Computed values

## Ni4CoCu3O8 in R-3m
CHGNet 0.3.0 (machine-learned potential) results
elastic constant C44: 9.86 GPa
polycrystalline Poisson's ratio ν (Hill average): 0.437
polycrystalline longitudinal sound velocity: 5.679 km/s
polycrystalline transverse sound velocity: 1.904 km/s
θD from the mean sound velocity: 289.4 K

## tetragonal NbAgGe₂ in P4/nmm
BEEF-vdW results
V/N: 17.3 Å³/atom

## tetragonal BaCuTe₂ in P4/nmm
PET-MAD-S 1.6 (machine-learned potential) results
frequency of the lowest Γ-point optical mode (negative values denote imaginary frequencies): 32.32 cm⁻¹

## Ti4Ni4GeSi3 in Pm, -0.5% uniaxial strain along [100]
PBEsol results
cell parameter a: 6.088 Å
b lattice parameter: 3.652 Å
lattice parameter c: 6.992 Å
density: 6.228 g/cm^3
average nearest-neighbour interatomic distance: 2.385 Å
distance from titanium to the closest atom in its first coordination shell: 2.558 Å

## trigonal CaMgCd₂Al₂ in P3̄m1
HSE06 results
density of states within about 0.2 eV of the Fermi energy: 0.295 states/eV per atom

## trigonal Al₄N₂AsP in P3m1, pressure: 10 GPa
r2SCAN results
cell parameter a: 3.063 Å
lattice parameter c: 13.37 Å
density: 3.695 g/cm^3
average nearest-neighbour interatomic distance: 2.058 Å
mean distance d_avg of the 10 nearest atoms from the P site: 2.762 Å

## tetragonal Sr₂NiSO₆ in I4/m
r2SCAN results
remark: doubtful
conduction-band effective mass: 1.06 mₑ

## Mg4CoSTe4 in I-4
PBEsol results
E_form: -0.65 eV per atom

## tetragonal LaCu₂BiO₂Se₂ in P4mm
HSE06 results
remark: doubtful: it includes the strain energy of another functional's geometry
E_form: -1.43 eV per atom

## rhombohedral Cs₃K₂AgSb₂ in R3̄m, -2.4% (101̄0) biaxial strain
evGW0@PBEsol results
calculated band-gap energy: 1.98 eV

## trigonal Nb₂Pt₂Se₅Te₃ in P3m1
r²SCAN+rVV10 results
bulk modulus B: 39 GPa

## rhombohedral Bi in R-3m
WC results
remark: doubtful: the k-mesh, or the interpolation on it, may be too coarse
density of states within about 0.2 eV of the Fermi energy: 0.119 states/eV per atom

## InAl5As5Sb in Cm
HSE06 results
remark: doubtful: it includes the strain energy of another functional's geometry
E_form: -0.51 eV per atom

## orthorhombic diindium selenide (In₂Se) in Pnnm, pressure: 2 GPa
PBEsol results
calculated band-gap energy: 0.00 eV

## orthorhombic NaCa₂Ga₄ in Immm, -1.5% (100) biaxial strain
PBEsol results
density of states within about 0.2 eV of the Fermi energy: 0.444 states/eV per atom
mean in-plane stress (negative in compression): -1.361 GPa

## tetragonal NbW₇ in P4/mmm, ε_[110] = +1.2%, uniaxial
PBEsol+DMFT results
largest lasting magnetic moment of any d shell in the paramagnetic regime: 0.049 Bohr magnetons
maximum short-time (τ = 0) d-shell moment: 1.693 Bohr magnetons
effective mass enhancement: 1.010

## orthorhombic TaWMo₄CuIr in Pmm2, +3% (010) biaxial strain
PBEsol results
remark: doubtful: the average over energy may be far from the value at the Fermi level itself, and can even change the other way
density of states within about 0.2 eV of the Fermi energy: 1.159 states/eV per atom

## tetragonal Co₃IrNi₄ in P4/mmm
r2SCAN results
E_form: 0.04 eV per atom

## K2TlInSb2 in Cm
PET-MAD-S 1.6 (machine-learned potential) results
bulk modulus B: 20 GPa

## tetragonal RbKTiCl₆ in I4̄
HSE06 results
E_form: -1.95 eV per atom

## trigonal MgCdZn₄Se₆ in P3m1, ε_[11̄00] = -2.25%, uniaxial
PET-OMat-S+D3(BJ) (machine-learned potential) results
strain energy per atom: 2.324 meV/atom
uniaxial stress σ (positive in tension): -1.348 GPa

## monoclinic SrAu₂GeS₂Se₂ in C2
r2SCAN results
V/N: 26.1 Å³/atom

## ZnPo in F-43m
HSE06 results
calculated band-gap energy: 0.41 eV

## Cd2Zn4S2TeSe3 in Cm, -1% uniaxial strain along [001]
HSE06 results
distance from selenium to the furthest atom in its first coordination sphere: 2.683 Å
strain averaged over the two transverse directions: 0.306 %